Computed values

## ferroelectric o-phase (Pca21) Hf0.5Zr0.5O2 (001) layer between two grounded N-terminated TaN (111) contacts, 8 cation planes thick, ordered alloy, rock-salt TaN strained to fit the film, abrupt single-domain model, polarization counted from cubic fluorite, polarity named as it started, at the interface that the polarization points toward
r2SCAN+rVV10 results
remark: not checked against measurements; the film didn't stay uniform, so its phase and any polarization are only the starting ones; an electrode reconstructed; the film reconstructed here
areal density of contacts from the film's Zr to the electrode's N: 8.8 per nm²
shortest length of contacts from the film's Zr to the electrode's N: 2.11 Å
mean length of contacts from the film's Zr to the electrode's N: 2.48 Å
areal density of contacts from the film's O to the electrode's Ta: 2.5 per nm²
shortest length of contacts from the film's O to the electrode's Ta: 2.11 Å
mean length of contacts from the film's O to the electrode's Ta: 2.11 Å